{"compound": "Mo at the fcc Ir Σ5 (210)[001] symmetric tilt GB", "system": "one solute atom per 0.83 nm²", "method": "r²SCAN", "remark": "this method missed its lab check", "impurity segregation energy from substitutional solution in bulk iridium, energetically most favourable site (negative if bound) [eV]": -0.09}
{"compound": "Cl at the metal/ceramic-type coincidence boundary joining Ir(111) to the Si-terminated (111) face of 3C-SiC", "system": "substituting on the most compressed Ir site, one solute atom per 0.77 nm², matched at 4:3 surface cells, rotated by 30°, SiC strained by 1.9% and 1.9%", "method": "r²SCAN", "remark": "not checked against measurements; an idealized interface, with no sites tried inside the SiC", "energy of the segregated solute minus that of the solute on a substitutional site in bulk Ir [eV]": -0.17}